First-principles data

[r²SCAN] GaScO3 (R32): conduction-band effective mass = 0.50 m_0